Simulation summary

Q: What does DD-RSH-CAM give for a Mg-on-Sc substitution (Mg_Sc) in BiScS3 (P21/m, No. 11) (remark: further charges may be stable)?
A: The (+1/-1) charge transition level above the VBM is 0.08 eV and the (+1/-1) charge transition level below the CBM is 1.94 eV.